Calculated properties

With r²SCAN, we obtain for an O atom (bonded to 1 In and 3 Zn; 3.15 Å from the defect) at an O vacancy (charge 0; the missing O was bonded to 2 In and 2 Zn; nearest metals Zn at 1.5 Å, In at 1.9 Å, In at 2.0 Å, Zn at 2.9 Å and Zn at 3.5 Å) in amorphous 5:1:3 indium-gallium-zinc oxide (remark: such values missed their lab check; a learned potential made the glass; the structure isn't a minimum in HSE06) a ¹⁷O quadrupole coupling C_Q (eQV_zz/h) of -0.94 MHz and an asymmetry ηQ of the quadrupole coupling tensor of 0.34.

Calculations on Ti-doped orthorhombic Pbcn HfO2 with 6.25% of cation sites doped (+1% biaxial strain relative to the polar phase's (001) plane, lowest-energy orientation for this phase, one Hf30Ti2O64 SQS cell) with r²SCAN+rVV10 yield an ECN of Ti of 5.7, an average bond distance of Ti to its bonded neighbors of 1.992 Å, an ECN of Hf of 5.9, an average bond distance of Hf to its bonded neighbors of 2.099 Å, an ECN of O of 2.9 and an average bond distance of O to its bonded neighbors of 2.091 Å.

With HSE06, we obtain for an O vacancy next to 2 substitutional N on 2 neighboring O sites, near the interface of amorphous La2O3 on amorphous SiO2 (within non-crystalline La2O3, 0.5 Å from interface no. 1) (remark: one site in one model; a metastable level; involves a charge at which the stack's own anions bond to each other; this method missed its lab check) an Et − Ev (+2/+1), a-La2O3 of 1.76 eV.

Calculations on a free-standing (112) film of 8 cation layers cut from tetragonal (P42/nmc) Hf0.5Zr0.5O2 (indexed on a 3.6 × 3.6 × 5.2 Å cell, Hf and Zr in alternate planes, with 3 HCl taken up on each face per 37 Å² cell) with r²SCAN+rVV10 (remark: not checked against measurements; it may have no barrier to the lower form; only metastable) yield an in-plane cation–anion polar displacement magnitude δ∥ at the film center of 0.080 Å and a magnitude of the out-of-plane cation–anion polar displacement at the film center of 0.012 Å.

Calculations on HCOOH* dissociation into HCO* and OH* on F-precovered Mo(321) (10.8 F/nm²) (lateral cell area: 1.11 nm²) with RPBE//rev-vdW-DF2 yield a transition-state energy relative to that on the clean surface, both referenced to the gas phase of 1.80 eV.

Calculations on the loss of SiI3 from cyclo[C(CH2CH3)(SiI3)CHCHCHCH](a) to give EtCp(a) + SiI3(a) on CoSi2 (Co/Si-terminated (110) surface) with RPBE//rev-vdW-DF2 (remark: not checked against measurements) yield a ΔE_rxn (species adsorbed separately) of -1.01 eV.

With PBEsol, we obtain for the cobalt impurity atom on the (111) facet of cubic iridium in Fm-3m, cubic (Co dopant occupying a surface Ir lattice site at the step foot, one dopant per 8.1 Å step length, non-reconstructed (332) vicinal slab, 12.5 Å terraces, close-packed B-step with a triangular microfacet) (remark: converged only to about 0.04 eV) a WF shift vs. the pristine surface of 0.11 eV.

Calculations on an O atom (bonded to 4 Zn; 3.15 Å from the defect) at an O vacancy (charge +2; the missing O was bonded to 5 Zn; nearest metals Zn at 2.3 Å, Zn at 2.3 Å, Zn at 2.4 Å, Zn at 2.6 Å and Zn at 2.7 Å) in amorphous GaZnO_x (Ga/Zn = 1/5) with HSE06 on r²SCAN geometries (remark: such values missed their lab check; a learned potential made the glass; includes a lasting rearrangement of the glass) yield a ¹⁷O quadrupole coupling C_Q (eQV_zz/h) of -2.84 MHz.

Calculations on an O vacancy in the interfacial region between HfO2 and the Ga-terminated GaAs(001) substrate (0.1 Å into the GaAs from interface 1, the upper cation-terminated (001) face of GaAs against HfO2, total charge +1, reaction: H in the O vacancy → the vacancy + H on a nearby anion) with HISS (remark: one path at one site in one model; not checked against measurements) yield an Ea,fwd of 1.70 eV, an activation energy of the reverse reaction of 1.28 eV and a ΔE = E_final − E_initial of 0.42 eV.

With r²SCAN, we obtain for a Mg interstitial defect (Mg_i) in orthorhombic dimolybdenum carbide in Pbcn, orthorhombic (remark: not checked against measurements) a Mg defect formation energy (reference: elemental bulk Mg) of 5.66 eV.

With DD-PBE0 on HSE06 geometries, we obtain for a Ca–La defect pair (CaAl–LaAl) in alpha-alumina in R-3c, rhombohedral (charge 0, spin 1/2, about C1 symmetry, nucleus: Al with 6 O at 1.86 to 1.99 Å, 1.86 Å from the atom with the most spin) (remark: the isotropic part lacks core polarization) a ²⁷Al isotropic hyperfine coupling constant of -12.4 MHz and a ²⁷Al dipolar hyperfine coupling b (A∥ = a_iso + 2b) of 0.70 MHz.

Calculations on polar orthorhombic Hf0.75Zr0.25O2 with Ti substituting for 3.12% of the cations (fully relaxed (zero stress), one Hf23Zr8TiO64 SQS realization, single ferroelectric domain, Voigt axes 1 ∥ long lattice vector and 3 ∥ P counted from fluorite) with LDA (remark: not checked against measurements) yield an elastic constant C44 of 93 GPa, an elastic constant C55 of 98 GPa and an elastic constant C66 of 140 GPa.